Simulation summary

PET-OMat-S (machine-learned potential) run on PdNiGe [P4/nmm], (100) surface plane, 5.4 Å film finished: γ_surf = 1.44 J/m^2
SevenNet-0 (machine-learned potential) run on RuCo₆ [C2/m], (100) surface plane, 11.7 Å film finished: γ_surf = 2.40 J/m^2